{"formula": "Pd_3 cluster on bare TaN(100) with a distorted cubic structure of the substrate", "case": "lowest-energy structure lying parallel to the surface", "xc": "PBEsol", "remark": "a soft, vacancy-free slab, unlike the real crystal", "shortest Pd-Pd distance in the cluster [angstrom]": 2.64, "closest contact with a surface N atom [angstrom]": 2.13, "sum of the Bader charges of the cluster atoms [e]": -0.94, "cluster net spin magnetic moment from Hirshfeld analysis [μ_B]": 0.0, "adhesion energy relative to the free cluster frozen in its supported geometry (positive = bound) [eV]": 7.25}